First-principles data

MnCrIr₂ in No. 10
functional: DFT-PBEsol
reflectance at 589 nm: 68.56 %
refractive index at 589 nm: 5.630
extinction coefficient at 589 nm: 5.260
refractive index at 193 nm: 0.896
extinction coefficient at 193 nm: 2.672

Fe₃NiN₄ in No. 215
functional: MVS
reflectance at 589 nm: 68.04 %
refractive index at 589 nm: 2.653
extinction coefficient at 589 nm: 4.456
refractive index at 193 nm: 1.198
extinction coefficient at 193 nm: 1.590

CaMnO₂ in No. 123, on the lattice of CaFeO2
functional: DFT-PBEsol
reflectance at 589 nm: 27.93 %
refractive index at 589 nm: 1.543
extinction coefficient at 589 nm: 1.448
refractive index at 193 nm: 1.721
extinction coefficient at 193 nm: 1.060

SnSi5N8 in Pm, +2.25% shear strain between [010] and [001]
functional: DD-RSH-CAM
reflectance at 589 nm: 10.30 %
refractive index at 589 nm: 1.945
extinction coefficient at 589 nm: 0.000
refractive index at 193 nm: 2.342
extinction coefficient at 193 nm: 0.144

Cs₂GeClBr₃ in No. 71
functional: DFT-PBEsol
remark: doubtful
reflectance at 589 nm: 17.53 %
extinction coefficient at 589 nm: 0.263

BeHg₃SeTe₃ in No. 38, at 3 GPa
functional: PBEsol+D3(BJ)
reflectance at 589 nm: 38.46 %
refractive index at 589 nm: 3.611
extinction coefficient at 589 nm: 1.487
refractive index at 193 nm: 1.506
extinction coefficient at 193 nm: 2.235

Ir₄ZnGa₃ in No. 123
functional: DFT (r2SCAN)
reflectance at 589 nm: 48.40 %
refractive index at 589 nm: 2.941
extinction coefficient at 589 nm: 2.696
refractive index at 193 nm: 2.623
extinction coefficient at 193 nm: 1.529

InSb in No. 63, at 1 GPa
functional: DFT-PBEsol
reflectance at 589 nm: 77.93 %
refractive index at 589 nm: 2.913
extinction coefficient at 589 nm: 6.123
refractive index at 193 nm: 0.531
extinction coefficient at 193 nm: 2.202
measured: InSb (F-43m) at ambient pressure: refractive index 3.96 (298 K)

RuNiCu5Al in Pmm2
functional: DFT-PBEsol
reflectance at 589 nm: 62.44 %
refractive index at 589 nm: 3.175
extinction coefficient at 589 nm: 4.048
refractive index at 193 nm: 1.391
extinction coefficient at 193 nm: 1.991

rock-salt ZnS in No. 225, -2.4% biaxial strain in the (001) plane
functional: DFT (r2SCAN)
remark: doubtful: the smearing may have much effect on the result
reflectance at 589 nm: 26.91 %
refractive index at 589 nm: 3.156
extinction coefficient at 589 nm: 0.002
measured: unstrained ZnS (sphalerite, F-43m): refractive index 2.368 (visible)

Ta₄Mo₃ in No. 139, +2% uniaxial strain along [100], other dimensions held
functional: DFT-PBEsol
reflectance at 589 nm: 56.45 %
refractive index at 589 nm: 3.501
extinction coefficient at 589 nm: 3.450
refractive index at 193 nm: 1.002
extinction coefficient at 193 nm: 3.028

ScPd₂Li in No. 225, on the lattice of ScPd2Pb
functional: DFT-PBEsol
reflectance at 589 nm: 47.93 %
refractive index at 589 nm: 2.308
extinction coefficient at 589 nm: 2.606
refractive index at 193 nm: 0.576
extinction coefficient at 193 nm: 1.628